Compound & Space group & Functional & Enthalpy of formation [eV atom⁻¹] \\
\hline
ScWOs & Imma & r2SCAN meta-GGA & -0.3 \\